| crystal | system | method | remark | E_ads of the molecule (negative = bound) [eV] |
|---|---|---|---|---|
| amorphous SiO₂ with 4.1×10¹⁴ OH/cm² | tricarbonyl(trimethylenemethane)ruthenium adsorbed on a full inhibitor layer of acetic acid (bound by AcOH + OH* → C2H3O2* + H2O; 3.4 per nm²), less one molecule per cell,, supercell area of 1.45 nm² | optB88-vdW//r2SCAN+rVV10 | not checked against measurements; one patch of a glass that a learned potential made; the slab has a lower form | -0.79 |